Simulation summary

Compound  System  Functional  Remark  Result
SiO2(101) (α-cristobalite, 4.9 single silanols/nm²)  reaction O-Zr(C5H5)(NMe2)(OH)* + H2O → O-Zr(C5H5)(OH)2* + HNMe2 (co-reactant's ligand exchange; following O-H* + ZrCp(NMe2)3 → O-Zr(C5H5)(NMe2)2* + HNMe2 and then O-Zr(C5H5)(NMe2)2* + H2O → O-Zr(C5H5)(NMe2)(OH)* + HNMe2; the grafted Zr is bonded to one O of the surface), slab area 1.63 nm² per cell  transition-state theory on HSE06-D3(BJ)//r2SCAN+rVV10  r2SCAN+rVV10 missed its lab check on barriers  base-10 logarithm of the forward reaction rate (s⁻¹ per vacant site) for the gaseous reactant at 1 Torr and 400 °C 4.9; base-10 logarithm of the forward reaction rate constant (s⁻¹) from the adsorbed complex at 100 °C 9.1; base-10 logarithm of the forward reaction rate constant (s⁻¹) from the adsorbed complex at 200 °C 10.2; base-10 logarithm of the forward reaction rate constant (s⁻¹) from the adsorbed complex at 300 °C 10.9; base-10 logarithm of the forward reaction rate constant (s⁻¹) from the adsorbed complex at 400 °C 11.4
(110)-oriented silicon in which every top surface atom carries one H atom  etch step (*Si)(*SiH)2SiBr + HBr(g) → (*SiH)2SiBr2 + *SiH (HBr breaking the Si-Si back bond), supercell cross-section 1.25 nm²  transition-state theory on rev-vdW-DF2//r2SCAN+rVV10  r2SCAN+rVV10 missed its lab check on barriers  base-10 logarithm of the reaction rate in s⁻¹ per unoccupied site, starting from the gaseous reactant at 1 Torr and 25 °C -29.1; base-10 logarithm of the reaction rate in s⁻¹ per unoccupied site, starting from the gaseous reactant at 1 Torr and 250 °C -15.2; base-10 logarithm of the reaction rate in s⁻¹ per unoccupied site, starting from the gaseous reactant at 1 Torr and 600 °C -7.7; log10 k (k in s⁻¹, reaction from the adsorbed state, 25 °C) -22.8; log10 k (k in s⁻¹, reaction from the adsorbed state, 250 °C) -7.6